Q: What does r2SCAN+rVV10 give for the reaction Si-CH3 + NH3 → Si-NH2 + CH4 of one molecule with one Si-CH3 bond in methylated silica glass (SiCOH) with equal numbers of methyl groups and Si atoms (simulation cell Si<sub>22</sub>C<sub>22</sub>O<sub>33</sub>H<sub>66</sub>) (at one 1.84 Å bond picked for a low product, with the attacked Si bonded to 3 O and 1 C, and the leaving C to 3 H and 1 Si at angles of 110°, 112° and 112° to the bond, with the molecule beside it, before it reacts) (remark: the glass is a bond-switching model)?
A: The Bader effective charge of the Si being attacked is 3.15 e, the atoms-in-molecules (AIM) net charge of the leaving carbon is -0.75 e, the atoms-in-molecules (AIM) net charge of the molecule's nitrogen is -1.20 e and the q<sub>Bader</sub>(transferred H) is 0.38 e.

Q: What does ωB97M-V//ωB97X-D3(BJ) give for the gas-phase abstraction Al(CH3)2Cl + CH3 → Al(CH2)(CH3)Cl + CH4?
A: The Eckart tunnelling correction κ for the highest-energy TS at 100 °C is 9.2, the Eckart tunnelling correction κ for the highest-energy TS at 200 °C is 3.6, the Eckart tunnelling correction κ for the highest-energy TS at 300 °C is 2.3 and the Eckart tunnelling correction κ for the highest-energy TS at 400 °C is 1.8.

Task: estimate the r2SCAN+rVV10 result for the band of the rock of NH2 bonded to Al (the higher in wavenumber of 2 such; one mode per cell) at the reacting site after the step N-H* + Hf(NMe2)4 → N-Hf(NMe2)3* + HNMe2 on AlN(10-10) fully covered with Al–NH<sub>2</sub> and N–H groups (one adsorbate per top-layer Al or N) (0.9 nm² surface cell) (remark: not checked against measurements; noisy force constants; the product may have lower forms; less sure, as it couples to atoms that were held).
Answer: IR intensity per cell with the field normal to the surface 0.6 km/mol

Q: What does r²SCAN give for a Zn atom (bonded to 4 O; to 5 O without the defect; 3.72 Å from the defect) at interstitial H (charge -1; as a hydroxyl; nearest metals Ga at 2.4 Å, Zn at 2.5 Å, In at 3.1 Å, Ga at 3.4 Å and Zn at 3.6 Å) in low-density a-InGaZnO<sub>4</sub> model with ρ = 5.53 g·cm⁻³ (remark: not checked against measurements; a learned potential made the glass; metals trap two of the electrons, and in HSE06 such forms are almost never as stable as charge +1; includes a lasting rearrangement of the glass; without the cell's charged background, about 0.2 eV higher per unit of positive charge; with the core hole its sign may differ)?
A: The initial-state Zn 1s core-level binding energy shift relative to the Zn average in the defect-free film is 0.21 eV and the initial-state Zn 1s core-level binding energy shift relative to the same atom in the defect-free structure is 0.38 eV.

Task: estimate the rev-vdW-DF2 result for the reaction AlH2(Me-amd)* → AlH(Me-amd)* + H* on Al/Ni-terminated NiAl(110) (Me-amd: N,N'-dimethylacetamidinate) (remark: this method puts whole depositions too far uphill).
Answer: Δ<sub>r</sub>E for separately adsorbed species -0.17 eV

Q: What does one-shot HSE06 on r2SCAN+rVV10 orbitals and geometries give for a free-standing (001) nanosheet of β-Ga<sub>2</sub>O<sub>3</sub> (C2/m) containing 6 layers of cations (planes indexed in a 12.2 × 3.0 × 5.8 Å lattice, (2×1) surface mesh, loading of 2 HF/37 Å² on each face) (remark: this method missed its lab check; sensitive to the arrangement of H; the k-mesh can miss a band edge)?
A: The ionization energy from the bulk VBM averaged over both surfaces is 9.39 eV.

Task: estimate the r²SCAN result for an O atom (bonded to 1 In and 2 Ga; 2.36 Å from the defect) at interstitial H (charge +1; as a hydroxyl; nearest metals In at 2.4 Å, Ga at 2.5 Å, In at 2.6 Å, Ga at 3.0 Å and Ga at 3.4 Å) in non-crystalline In-Ga oxide of metal composition In:Ga = 1:5 (remark: such values missed their lab check; a learned potential made the glass).
Answer: C_Q(¹⁷O) 5.43 MHz and electric field gradient asymmetry parameter 0.11

Task: estimate the r²SCAN result for Bi on Al's site in α-Al2O3 in R-3c (charge 0).
Answer: mean Bader charge per atom for 3 O atoms lying 2.1 Å from the defect center -1.57 e, mean Bader charge per atom for 3 O atoms lying 2.3 Å from the defect center -1.60 e, mean Bader charge per atom for 4 Al atoms lying 3.0 Å from the defect center 2.51 e, mean Bader charge per atom for 5 O atoms lying 3.1 Å from the defect center -1.67 e and mean Bader charge per atom for 3 O atoms lying 4.2 Å from the defect center -1.66 e